DFT results

monoclinic Rb2Cd2OSe2 (#12), neutral oxygen monovacancy, 28-atom supercell; r²SCAN; average outward relaxation of the first-neighbor shell around the defect: -0.605 Å; maximum atomic displacement in the host lattice: 0.605 Å
orthorhombic Ca2SnO4 (#55), zinc atom occupying a tin lattice site, on 1 of 4 sublattice sites; r2SCAN+rVV10; net magnetic moment of the simulation cell (spin only): 2 μ_B; max. atomic spin moment m_s: 0.297 μ_B
monoclinic NaAsS2 (#9), chlorine atom occupying a sulfur lattice site (4-fold site), on 1 of 16 sublattice sites; r²SCAN; cell parameter a: 12.56 Å; cell parameter along the b axis: 5.838 Å; c lattice constant: 5.655 Å; relative change in volume per atom: 1.183 %
tetragonal PdCu2 (#139), (001) surface plane, 17.8 Å thick film; r²SCAN; density of states N(E) averaged over approximately E_F ± 0.2 eV: 0.292 states/eV per atom
tetragonal Zr2TiIn (#123), neutral titanium monovacancy, 32-atom supercell; r²SCAN; average outward relaxation of the first-neighbor shell around the defect: -0.009 Å; maximum atomic displacement in the host lattice: 0.023 Å
hexagonal Ga4SeS3 (#187); r2SCAN+D3(BJ); calculated widest gap in the density of states around E_F: 1.741 eV; calculated highest occupied to lowest unoccupied eigenvalue gap: 1.741 eV
orthorhombic MoWSe6 (#38); rSCAN (remark: doubtful: it includes the strain energy of another functional's geometry); ΔE_mix vs. Cmcm MoSe3 and Cmcm WSe3: 1.965 meV per atom
monoclinic Zr6C5 (#12), nitrogen atom occupying a carbon lattice site (site 1 of 3), on 1 of 15 sublattice sites; r2SCAN+SOC (remark: doubtful: it includes the strain energy of another functional's geometry); substitution energy: -1.99 eV
rhombohedral Sr4IrO6 (#167), phosphorus atom occupying an oxygen lattice site, on 1 of 24 sublattice sites; GGA-PBEsol; net magnetic moment of the simulation cell (spin only): 1 μ_B; max. atomic spin moment m_s: 0.342 μ_B
BaY3Ru, film with its surfaces parallel to the (001) planes, around 13 Å in thickness, indices relative to the ordered structure's axes, outermost Ba exchanged for Sr; GGA-PBEsol; ⟨d_NN⟩: 2.900 Å; geometric thickness (center to center of the outermost atoms): 11.25 Å; substituent–host nearest-neighbor distance in the film: 3.861 Å
orthorhombic La3Ga3Ge (#44), neutral antisite gallium on the germanium sublattice, relative to the pure elements, supercell of 35 atoms; r2SCAN+SOC (remark: doubtful: it includes the strain energy of another functional's geometry); energy of formation: 0.32 eV
triclinic BiTe2Cl4 (#2); r2SCAN+D3(BJ); formation energy per atom: -0.81 eV/atom
α-Ti (#194), nickel substitutional, on 1 of 36 sublattice sites; r²SCAN; cell parameter a: 2.923 Å; c lattice constant: 4.615 Å; average distance from the dopant site to its 12 nearest neighbors: 2.841 Å; relative change in volume per atom: -1.396 %
IrSiTe (P21/c), (010) surface, 12.5 Å film; GGA-PBEsol; conduction band minimum below the vacuum level: 4.83 eV
WIr, film with its surfaces parallel to the (110) planes, ~8 Å thick ({100} of the parent cubic lattice), outermost Ir replaced by Co; r²SCAN; magnetic moment per atom: 0.36 μ_B/atom
monoclinic HfSbS4 (#12), two-dimensional crystal, 1-layer-thick film; r2SCAN+D3(BJ); density of states N(E) averaged over approximately E_F ± 0.2 eV: 0.309 states/eV per atom